4H-SiC (P63mc), vanadium (V, which isn't a vacancy) on Si's site next to a vacancy of C, 4H polytype, charge +1, spin 1, on the hexagonal site of C and the hexagonal site of Si, about C3v symmetry, nucleus: V with 3 C at 2.01 to 2.02 Å, part of the defect and with the most spin / HSE06 hybrid DFT (remark: not checked against measurements) / quadrupole coupling constant e²qQ/h for ⁵¹V -2.51 MHz / nuclear quadrupole coupling asymmetry η 0.00